Computed values

| compound | space group | method | remark | E<sub>mix</sub> (ref. Cs<sub>2</sub>PbSnBr<sub>6</sub> and Cs<sub>2</sub>PbSnCl<sub>6</sub>, both Fm-3m) [meV atom⁻¹] |
|---|---|---|---|---|
| Br<sub>4</sub>Cl<sub>2</sub>Cs<sub>2</sub>PbSn | I4/mmm, tetragonal | AM05 | doubtful: it includes the strain energy of another functional's geometry | 1.352 |